Computed values

Crystal; Symmetry; System; Method; Remark; Magnetization M [μ_B/atom]
GdCr4C4; I4/m; -; vdW-DF2; doubtful; 0.72
GdAgOSe; P4/nmm; -; rMS-RPBEl; -; 1.75
mu-Nb6Co7; R-3m; at 20 GPa; PBEsol; doubtful: two programs disagree under PBEsol; 0.00
NaCl-type neptunium monophosphide; -; -; MS-PBEl; -; 1.87
CoCrS2Br2; -; sheet, -2% uniaxial strain along a shortest lattice vector; PBEsol; -; 0.50
MnPd2PtNi4; P4/mmm; -; PBEsol; -; 0.84
CrGeAl2; I4/mmm; -; PBEsol; -; 0.00
Ba2PbMnO6; P-3m1; spiral magnetic structure, 120° turn angle; PBEsol; -; 0.00